DFT results

formula & symmetry & system & theory & Seebeck coefficient at 300 K (doping 1e+18 per cm³) [μV/K] & Seebeck coefficient at 300 K (doping 1e+19 per cm³) [μV/K] & Seebeck coefficient at 300 K (doping 1e+20 per cm³) [μV/K] \\
\hline
Ba2Ga2SiO7 & No. 4 & n-type carriers & r²SCAN + spin-orbit coupling & -381 & -192 & -58 \\